## CaAu$_{2}$GaAl(100) slab in I$\bar{4}$m2, d$_{slab}$ = 8.3 Å
HSE06 results
remark: doubtful: it includes the strain energy of another functional's geometry
surface energy: 0.97 J/m2

## Sb$_{2}$OS$_{2}$ (antimony oxysulfide) in Cmc2$_{1}$, (110) surface plane, d$_{slab}$ = 11.1 Å
vdW-DF-cx results
remark: doubtful: it includes the strain energy of another functional's geometry
surface energy: 0.66 J/m2

## Ag$_{2}$ClF$_{2}$ in Fddd
LDA results
density of states within about 0.4 eV of the Fermi level: 0.542 states/eV per atom

## Fe$_{5}$CoRh$_{2}$ in I4/mmm
HSE06 results
remark: doubtful: it includes the strain energy of another functional's geometry
energy of mixing from Fe5Rh3 and Fe5Co3 in the Im-3m structure: 4.319 meV/atom

## PdCu$_{4}$Sb in F$\bar{4}$3m, neutral point defect N$_{i}$, 24-atom supercell
rev-vdW-DF2 results
density of states within about 0.4 eV of the Fermi level: 0.326 states/eV per atom

## ScIn$_{6}$GaN$_{8}$ in C2/m
PBEsol results
calculated widest gap near the Fermi level: 0.303 eV
calculated gap between filled and empty levels: 0.303 eV

## SnGeS$_{2}$Se$_{2}$ in P2$_{1}$/m
r²SCAN+rVV10 results
lattice constant a: 6.292 Å
lattice constant b: 3.631 Å
lattice constant c: 12.10 Å
density: 4.965 g/cm³
mean distance to the nearest neighbour: 2.508 Å
β of the conventional cell: 90.37 °

## Rh$_{8}$Co(001) slab in I4/mmm, d$_{slab}$ = 7.5 Å
HISS results
remark: not the ground state
calculated band gap: 0.00 eV

## ε-Ag3Sn in Pmmn, (100) surface, 4.8 Å film
PBEsol results
surface energy: 0.79 J/m2

## YHfN$_{2}$(11$\bar{2}$0) slab in R$\bar{3}$m, d$_{slab}$ = 9.8 Å
PBEsol results
surface energy: 2.73 J/m2

## CuAsSe$_{2}$(100) slab in Pna2$_{1}$, d$_{slab}$ = 3.8 Å
LDA results
electron affinity: 4.60 eV

## Pb$_{6}$Se$_{5}$Te(10$\bar{1}$0) slab in P$\bar{3}$m1, d$_{slab}$ = 11.3 Å
rSCAN results
remark: doubtful: it includes the strain energy of another functional's geometry
surface energy: 0.40 J/m2

## Hf3Se in Cmcm, (110) surface, 10.1 Å film
PET-OMat-S (machine-learned potential) results
surface energy: 1.50 J/m2

## Ti$_{2}$C (dititanium carbide), slab cut parallel to the (100) plane, ~10 Å thick, outermost Ti replaced by Cr
rMS-RPBEl results
work function: 3.72 eV

## CdZn$_{2}$Se$_{3}$(11$\bar{2}$0) slab in P3m1, d$_{slab}$ = 4.1 Å
PBEsol results
calculated smallest direct gap: 2.180 eV

## Mg3La in P63/mmc, (0001) surface, 10.5 Å film
HSE06 results
remark: doubtful: it includes the strain energy of another functional's geometry
surface energy: 0.76 J/m2

## GaAl$_{4}$P$_{4}$As in Cm, neutral point defect Ga$_{i}$, 30-atom supercell, referenced to the pure elements
LDA results
formation energy: 3.01 eV

## ScRhPt2 in P4/mmm, Hf_Sc, on 1 of 8 sublattice sites
SOGGA results
density of states within about 0.4 eV of the Fermi level: 0.739 states/eV per atom

## Pt$_{4}$CuGa(100) slab in C2/m, d$_{slab}$ = 11.0 Å
r²SCAN+SOC results
density of states within about 0.2 eV of the Fermi level: 0.664 states/eV per atom

## Mn2PtNi9 in Cmmm, neutral C interstitial, 24-atom cell, from the pure elements
optB86b-vdW results
remark: doubtful: it includes the strain energy of another functional's geometry
formation energy: 0.64 eV

## Ta$_{3}$Nb$_{2}$CN$_{4}$ in P3m1, neutral point defect V$_{N}$ (site 4 of 4), 40-atom supercell
rSCAN results
density of states within about 0.4 eV of the Fermi level: 0.253 states/eV per atom

## Pd$_{3}$AuZn$_{4}$ in P4/mmm, point defect Hg$_{Au}$, 1 in every 4 substituted
r2SCAN results
lattice constant a: 2.938 Å
lattice constant c: 13.45 Å
mean distance from the doped site to its 12 nearest neighbours: 2.873 Å
change in volume per atom: 0.959 %

## L12 TiPd$_{3}$, point defect Ru$_{Ti}$, 1 in every 8 substituted
MS-B86bl results
remark: doubtful: it includes the strain energy of another functional's geometry
substitution energy: 3.65 eV

## Rb$_{2}$TeBr$_{3}$ClI$_{2}$ in Cm
PBEsol results
bulk modulus: 11 GPa

## La$_{2}$Sc$_{2}$BiSb(100) slab in I4mm, d$_{slab}$ = 9.0 Å
AM05 results
surface energy: 1.09 J/m2

## PbCd$_{2}$ZnSe$_{4}$(010) slab in Cm, d$_{slab}$ = 8.5 Å
HSEsol results
electron affinity: 3.63 eV

## HfNbMn$_{2}$(110) slab in Fm$\bar{3}$m, d$_{slab}$ = 8.7 Å
r2SCAN results
remark: doubtful
work function: 4.44 eV

## Zr$_{5}$Sb$_{3}$P in P6$_{3}$/mcm, neutral point defect V$_{Sb}$, 36-atom supercell, referenced to the pure elements
BEEF-vdW results
remark: doubtful: it includes the strain energy of another functional's geometry
formation energy: 3.00 eV

## Cs$_{2}$MoOCl$_{5}$(100) slab in I4mm, d$_{slab}$ = 14.3 Å
LDA results
largest spin moment on one atom: 0.786 μB

## RaSr$_{2}$F$_{6}$(100) slab in I4/mmm, d$_{slab}$ = 6.3 Å
HSE12 results
calculated smallest direct gap: 7.277 eV

## KSnH(010) slab in P2$_{1}$/m, d$_{slab}$ = 11.4 Å
r²SCAN+SOC results
electron affinity: 2.60 eV

## Cs2TeCl4I2 in I4/m
r2SCAN results
calculated widest gap near the Fermi level: 1.954 eV
calculated gap between filled and empty levels: 1.954 eV